Calculated properties

bare TiN(100) slab, reaction NiCp2 → Ni(C5H5)* + C5H5* (NiCp2 = bis(cyclopentadienyl)nickel) at a full inhibitor layer of butanethiol (bound by BuSH → C4H9S* + ½ H2; 5.6 per nm²), less one molecule per cell,, lateral cell area: 1.78 nm² by optB88-vdW//r2SCAN+rVV10 (remark: not checked against measurements; from a constrained structure, not a true saddle; the inhibitors move aside, over an unknown barrier; the reference layer relaxed to a lower form) → ΔE‡ relative to the separated reactants 3.61 eV, activation energy from the adsorbed state 4.26 eV, ΔETS = ETS(with inhibitor) − ETS(without inhibitor), best site on each surface 5.34 eV
amorphous HfO2 with 6.7 OH per nm², reaction O-[C2H6ClSi]* + Hf(NMe2)4 → O-Hf(NMe2)3* + [C2H6ClSi]NMe2 (Hf(NMe2)4 = tetrakis(dimethylamido)hafnium) at a full inhibitor layer of dichlorodimethylsilane (bound by SiMe2Cl2 + H* → SiC2H6Cl* + HCl; 3.3 per nm²), less one molecule per cell,, 1.19 nm² cell by ωB97M-V//r2SCAN+rVV10 (remark: not checked against measurements; one patch of a glass that a learned potential made) → reaction energy from the separated reactants to the adsorbed products 0.07 eV, reaction energy from the separated reactants to the separated products -0.71 eV